AcTh2PS4 (P2_1/c, monoclinic) by r²SCAN+rVV10 => computed band-gap energy 1.04 eV
LiBeN (P2_1/c, monoclinic) by HSE06 hybrid DFT => computed band-gap energy 3.92 eV
ZrCl2 (Pnma, orthorhombic) by HSEsol => computed band-gap energy 1.05 eV
YNbN2I2 (P2/c, monoclinic) by r²SCAN+D4 => computed band-gap energy 1.67 eV
cubic SrHfO3 by r2SCAN meta-GGA => computed band-gap energy 4.37 eV [observed: band gap 6.1 eV (cubic perovskite)]
LaIn2 (Imma, orthorhombic) by r2SCAN meta-GGA => computed band-gap energy 0.00 eV
KMgAlSb2 (I-4m2) by HSEsol => computed band-gap energy 1.04 eV
ordered InAs0.25P0.75 (Amm2, orthorhombic) by HSE06 hybrid DFT => computed band-gap energy 1.11 eV